Simulation summary

At the r2SCAN ΔSCF on HSE06 geometries level, a Si atom (bonded to 3 O at 1.61 to 1.63 Å and 1 Si at 2.34 Å; 4.0 Å from the defect's centre; 0.6 Å into the amorphous SiO2 from the interface) at a Si dangling bond (backed by three O) (charge 0; spin moment 1 μB; 1.2 Å into the amorphous SiO2 from the interface) in a stack of model 2 of the SiO2/Si(111) interface (remark: atoms' shifts narrowly missed their lab check; one small model of the interface; the mean of any spin-split line; the frozen core made Si's shifts 12% too large in test molecules) shows a Si 2p BE shift vs. the same atom without the defect of 0.01 eV.
According to r2SCAN ΔSCF on HSE06 geometries, a Si atom (bonded to 3 O at 1.61 to 1.72 Å and 1 C at 1.79 Å; 3.0 Å from the defect's centre; 0.4 Å into the amorphous SiO2 from the interface) at Si on C's site (charge +2; 2.6 Å into the 4H-SiC from the interface) in a stack of SiO2 layer on the 4H-SiC(11-20) surface (remark: atoms' shifts narrowly missed their lab check; one small model of the interface; includes a wider rearrangement of the stack; atoms move off their sites; the frozen core made Si's shifts 12% too large in test molecules; not converged with the cell's size) has a Si 2p BE shift vs. the same atom without the defect of 3.40 eV.